Ga2Mg3O6 (space group R3m, no. 160) (-0.8% (0001) biaxial strain) was studied in HSE06, where its calculated energy gap equals 4.35 eV.